| crystal | symmetry | case | theory | remark | result | measured |
|---|---|---|---|---|---|---|
| TiBiFe2O6 | R3 | - | GGA-PBE | - | net moment 0.01 μB/atom | - |
| Sb2SrZn2 | No. 164 | uniaxially strained by +1.5% along [11-20] | GGA-PBEsol | doubtful | density of states within about 0.2 eV of the Fermi level 0.050 states/eV per atom | - |
| Co | No. 63 | - | GGA-PBE | - | net moment 1.62 μB/atom | Co (phase not stated): saturation moment per atom = 1.71 μB (bulk crystalline) |
| Ba2ZrTiO6 | P4/mmm | +3% biaxial strain in the (110) plane | PBE0 | - | computed smallest direct gap 4.253 eV | - |